DFT results

Calculations on Al–amidinate cleavage on Al/Rh-terminated RhAl(110) (Al(CH3CH(CH2)CH3)2(Me-amd)* → Al(CH3CH(CH2)CH3)2* + Me-amd*) (Me-amd: N,N'-dimethylacetamidinate) with harmonic transition-state theory on optB88-vdW//rev-vdW-DF2 (remark: the same calculation in rev-vdW-DF2 missed its lab check on barriers) yield a log₁₀ of the forward rate constant kf (s⁻¹) at 200 °C of 11.2, a log₁₀ of the forward rate constant kf (s⁻¹) at 300 °C of 11.5, a log₁₀ of the forward rate constant kf (s⁻¹) at 400 °C of 11.8, a log10 of the site-normalized backward rate constant in s⁻¹ at unit coverages, 300 °C of 8.2 and a log10 of the reaction probability per gas-surface collision at 300 °C of 0.0.
Calculations on CCCC* + C2* formation from open-chain C6* on the Rh(211) slab (chain-C6: a chain of bare carbon atoms) with harmonic transition-state theory on RPBE//rev-vdW-DF2 yield a log₁₀ of the forward rate constant kf (s⁻¹) at 200 °C of 3.3, a log₁₀ of the forward rate constant kf (s⁻¹) at 300 °C of 5.1, a log₁₀ of the forward rate constant kf (s⁻¹) at 400 °C of 6.4 and a log10 of the site-normalized backward rate constant in s⁻¹ at unit coverages, 300 °C of -1.8.
Calculations on the reaction of adsorbed Al(CH3)2 with adsorbed TiCl4 to give adsorbed Al(CH3)2Cl and adsorbed TiCl3 on Al-terminated γ-TiAl(110) with harmonic transition-state theory on optB88-vdW//rev-vdW-DF2 (remark: the same calculation in rev-vdW-DF2 missed its lab check on barriers; only an estimate, as no saddle converged) yield a lg(kf/s⁻¹) at 200 °C, site-normalised, unit coverages of 7.9, a lg(kf/s⁻¹) at 300 °C, site-normalised, unit coverages of 8.6, a lg(kf/s⁻¹) at 400 °C, site-normalised, unit coverages of 9.1 and a log10 of the site-normalized backward rate constant in s⁻¹ at unit coverages, 300 °C of 9.7.
With harmonic transition-state theory on r²SCAN+rVV10//rev-vdW-DF2, we obtain for the reaction CH2NH2* → CH2* + NH2* on Mo/Si-terminated tetragonal MoSi2(110) (remark: the same calculation in rev-vdW-DF2 missed its lab check on barriers) a log₁₀ of the forward rate constant kf (s⁻¹) at 200 °C of 1.2, a log₁₀ of the forward rate constant kf (s⁻¹) at 300 °C of 3.4, a log₁₀ of the forward rate constant kf (s⁻¹) at 400 °C of 4.9 and a log10 of the site-normalized backward rate constant in s⁻¹ at unit coverages, 300 °C of -5.0.
With harmonic transition-state theory on RPBE//rev-vdW-DF2, we obtain for the dissociation of adsorbed SiClCH3 into adsorbed SiCH3 and adsorbed Cl on the Ru/Si-terminated (110) surface of CsCl-type RuSi a log₁₀ of the forward rate constant kf (s⁻¹) at 200 °C of 6.5, a log₁₀ of the forward rate constant kf (s⁻¹) at 300 °C of 7.5, a log₁₀ of the forward rate constant kf (s⁻¹) at 400 °C of 8.3 and a log10 of the site-normalized backward rate constant in s⁻¹ at unit coverages, 300 °C of 11.7.
With harmonic transition-state theory on rev-vdW-DF2, we obtain for the reaction HCOOH* → COOH* + H* on Mo(110) precovered with 7.1 F per nm² (1.12 nm² cell) (remark: this method missed its lab check on clean surfaces' barriers; the layer rearranges into a higher form than its reference, and a lower one may exist; the barrier may be too high, as the path starts above the reactants' lowest state) a log₁₀ of the forward rate constant kf (s⁻¹) at 200 °C of 9.0, a log₁₀ of the forward rate constant kf (s⁻¹) at 300 °C of 9.8 and a log₁₀ of the forward rate constant kf (s⁻¹) at 400 °C of 10.4.
With harmonic transition-state theory on r²SCAN+rVV10//rev-vdW-DF2, we obtain for the reaction SiClCH2CHCH2* → CH2CHCH2* + SiCl* on Si-terminated MnP-type RhSi(011) (axes b < a < c) (remark: the same calculation in rev-vdW-DF2 missed its lab check on barriers) a log₁₀ of the forward rate constant kf (s⁻¹) at 200 °C of 4.6, a log₁₀ of the forward rate constant kf (s⁻¹) at 300 °C of 6.3, a log₁₀ of the forward rate constant kf (s⁻¹) at 400 °C of 7.4 and a log10 of the site-normalized backward rate constant in s⁻¹ at unit coverages, 300 °C of 7.7.
With harmonic transition-state theory on RPBE//rev-vdW-DF2, we obtain for CHC* → C2* + H* on Ru(0001) precovered with 7.9 CO/nm² (cell cross-section 1.02 nm^2) a log₁₀ of the forward rate constant kf (s⁻¹) at 200 °C of -3.3, a log₁₀ of the forward rate constant kf (s⁻¹) at 300 °C of -0.4, a log₁₀ of the forward rate constant kf (s⁻¹) at 400 °C of 1.7 and a log10 of the site-normalized backward rate constant in s⁻¹ at unit coverages, 300 °C of 5.8.
With harmonic transition-state theory on optB88-vdW//rev-vdW-DF2, we obtain for CH2N* → HCN* + H* on the Al-terminated RuAl(100) surface (remark: the same calculation in rev-vdW-DF2 missed its lab check on barriers) a log₁₀ of the forward rate constant kf (s⁻¹) at 200 °C of -4.9, a log₁₀ of the forward rate constant kf (s⁻¹) at 300 °C of -1.8, a log₁₀ of the forward rate constant kf (s⁻¹) at 400 °C of 0.3 and a log10 of the site-normalized backward rate constant in s⁻¹ at unit coverages, 300 °C of 1.0.
With harmonic transition-state theory on rev-vdW-DF2, we obtain for the dissociation of an adsorbed C6 chain into 2 adsorbed CCC fragments on the Ir(111) surface (chain-C6: a chain of bare carbon atoms) (remark: this method missed its lab check on barriers) a log₁₀ of the forward rate constant kf (s⁻¹) at 200 °C of -9.1, a log₁₀ of the forward rate constant kf (s⁻¹) at 300 °C of -5.3, a log₁₀ of the forward rate constant kf (s⁻¹) at 400 °C of -2.6 and a log10 of the site-normalized backward rate constant in s⁻¹ at unit coverages, 300 °C of 1.1.
With harmonic transition-state theory on RPBE//rev-vdW-DF2, we obtain for SiBr2Cl* → SiBr2* + Cl* on the Si-terminated TaSi2(10-12) surface a log₁₀ of the forward rate constant kf (s⁻¹) at 200 °C of 12.1, a log₁₀ of the forward rate constant kf (s⁻¹) at 300 °C of 12.2, a log₁₀ of the forward rate constant kf (s⁻¹) at 400 °C of 12.2 and a log10 of the site-normalized backward rate constant in s⁻¹ at unit coverages, 300 °C of 11.2.
With harmonic transition-state theory on rev-vdW-DF2, we obtain for the surface reaction HCOOH_ads → HCO_ads + OH_ads over W(110) (remark: this method missed its lab check on barriers) a log₁₀ of the forward rate constant kf (s⁻¹) at 200 °C of 11.1, a log₁₀ of the forward rate constant kf (s⁻¹) at 300 °C of 11.5, a log₁₀ of the forward rate constant kf (s⁻¹) at 400 °C of 11.8, a log10 of the site-normalized backward rate constant in s⁻¹ at unit coverages, 300 °C of -2.4 and a log10 of the reaction probability per gas-surface collision at 300 °C of 0.0.